First-principles data

Q: What does HSE06@PBE give for zinc-blende SiGe [F-43m]?
A: The computed bandgap is 1.09 eV.
Experiment gives Si0.5Ge0.5 (alloy, amorphous) an optical gap of 1.43 eV (film, hydrogenated a-Si,Ge:H, about 50 at.% Ge, magnetron sputtered, Tauc plot).

Task: estimate the DFT-r2SCAN result for corundum-type gallium oxide.
Answer: computed bandgap 3.02 eV
Experiment gives Ga2O3 (R-3c) a band gap of 5.1 eV (α, corundum).